First-principles data

WC predicts that t-hafnium(IV) oxide ((110) biaxial strain, ε = +2%) has an E_strained − E_unstrained of 11.91 meV/atom and a mean in-plane normal stress in the tension-positive convention of 8.211 GPa. r²SCAN predicts that Cu₂CdSnO₄ in P3̄m1, No. 164 has a V/N of 14.5 Å^3/atom.